Simulation summary

Within PBE0, CsCl-type thallium(I) bromide [Pm$\bar{3}$m] is found to have a polycrystalline shear modulus G of 8.40 GPa, an isotropic Young's modulus of 22.2 GPa, a Poisson's ratio of a randomly oriented polycrystal of 0.324, an elastic stiffness constant C$_{11}$ of 38.2 GPa, an elastic stiffness constant C$_{12}$ of 12.5 GPa and an elastic stiffness constant C$_{13}$ of 12.5 GPa. In experiments on it, the shear modulus is 8.7 GPa, the Young's modulus is 23 GPa, the Poisson's ratio is 0.323 (CsCl type, single crystal, 298 K, Hill average of single-crystal constants, ultrasonic pulse), the C11 is 37.8 GPa (cubic, single crystal, 293 K) and the C12 is 14.58 GPa (cubic, single crystal, 298 K). Within B3LYP, CaB6 [Pm-3m] is found to have a polycrystalline shear modulus G of 91.2 GPa, an isotropic Young's modulus of 228 GPa, a Poisson's ratio of a randomly oriented polycrystal of 0.250, an elastic stiffness constant C$_{11}$ of 446 GPa, an elastic stiffness constant C$_{12}$ of 5.3 GPa and an elastic stiffness constant C$_{13}$ of 5.3 GPa. Experiment gives CaB6 (Pm-3m) a Young's modulus of 452 GPa (CaB6 type). Fe$_{3}$Al (triiron aluminide) [Fm$\bar{3}$m] was studied in rVV10, where its polycrystalline shear modulus G equals 75.9 GPa, its isotropic Young's modulus equals 199 GPa, its Poisson's ratio of a randomly oriented polycrystal equals 0.313, its elastic stiffness constant C$_{11}$ equals 215 GPa, its elastic stiffness constant C$_{12}$ equals 159 GPa and its elastic stiffness constant C$_{13}$ equals 159 GPa. In the lab, Fe3Al (Fm-3m) shows a Young's modulus of 141 GPa (D03, 298 K), a C11 of 171 GPa (298 K) and a C12 of 131 GPa (298 K). Within optB88-vdW, smithsonite (ZnCO3) [R-3c] is found to have a polycrystalline shear modulus G of 53.7 GPa, an isotropic Young's modulus of 141 GPa, a Poisson's ratio of a randomly oriented polycrystal of 0.313, an elastic stiffness constant C$_{11}$ of 246 GPa, an elastic stiffness constant C$_{12}$ of 109 GPa and an elastic stiffness constant C$_{13}$ of 77.4 GPa.